First-principles data

1. ordered Bi2S1.5Te1.5 [Cm], (0001) in-plane biaxial strain of +3%: LDA (remark: doubtful: the gap is so narrow that the bands may be inverted) me* 0.74 m_e
2. AuScSr2O6 [Fm-3m]: LDA (remark: doubtful) me* 0.52 m_e
3. SrPbH2O2ClBr [P3m1], +1.6% uniaxial strain along [11-20]: GGA-PBEsol me* 0.46 m_e
4. HfMnF6 [R-3]: r²SCAN (remark: doubtful) me* 1.17 m_e
5. CuBaPO4 [I-4]: PBEsol+D3(BJ) me* 0.52 m_e
6. In3Ga4P6As [Cm]: HSE me* 0.10 m_e
7. Hg3PI3 [Pm]: GGA-PBEsol me* 0.10 m_e
8. gamma-dinickel orthosilicate, -1.5% strain applied along the [111] axis: GGA-PBEsol me* 1.02 m_e
9. GeH3Cl (monochlorogermane) [Cmc21], (001) in-plane biaxial strain of +1%: LDA me* 0.56 m_e
10. WRb4O5 [I4]: r²SCAN me* 0.60 m_e
11. PdCs2F6 [Fm-3m]: GGA-PBEsol me* 3.13 m_e
12. ordered SrCd0.5Zn0.5OTe [P3m1]: r²SCAN me* 0.23 m_e
13. WTeO6 [Cmmm]: GGA-PBEsol me* 0.39 m_e
14. ordered In2Si0.5Ge0.5S5 [P1]: HSE me* 0.33 m_e
15. InK2CsBr4 [I4/mmm], pressure: 4 GPa: HSE me* 0.39 m_e
16. CTe2 (carbon ditelluride) [Pbcn], (001) in-plane biaxial strain of +2.4%: rVV10 (remark: doubtful) me* 0.71 m_e